First-principles data

Formula, Method, Remark, Schottky barrier height for electrons [eV], Schottky barrier height for holes [eV]
monolayer MoS2 on Ti(10-10), r2SCAN+rVV10 with HSE06 band edges, "the sheet didn't stay whole; this method failed a lab check: a barrier's change between two contacts, against spectra", 1.16, 0.921
Co2MnAl(100) [Fm-3m]/ZnTe(100) [F-43m] contact, r2SCAN+rVV10 with HSE06 band edges, this method failed a lab check: a barrier's change between two metals on one substrate, 1.56, 0.477
TiN(100) [Fm-3m]/AgAlTe2(110) [I-42d] contact, r2SCAN+rVV10 with HSE06 band edges, this method failed a lab check: a barrier's change between two metals on one substrate, 1.10, 0.864
Os(10-10)/single-layer ZrSe2 junction, r2SCAN+rVV10 with HSE06 band edges, "this method failed a lab check: a barrier's change between two contacts, against spectra", 0.362, 0.680
NdZn(110) [Pm-3m]/Mg3Nb6O11(11-20) [P-3m1] contact, r2SCAN+rVV10 with HSE06 band edges, this method failed a lab check: a barrier's change between two metals on one substrate; 4f levels left out, 0.630, 0.552
SrHg(100) [Pm-3m]/CsN3(100) [I4/mcm] contact, r2SCAN+rVV10 with HSE06 band edges, this method failed a lab check: a barrier's change between two metals on one substrate, 0.779, 4.62
CoSi2(111) [Fm-3m]/SnS(100) [Pnma] contact, r2SCAN+rVV10 with HSE06 band edges, this method failed a lab check: a barrier's change between two metals on one substrate, 0.928, 0.301
LaCd(100) [Pm-3m]/BaZnOS(010) [Cmcm] contact, r2SCAN+rVV10 with HSE06 band edges, this method failed a lab check: a barrier's change between two metals on one substrate, 0.110, 3.27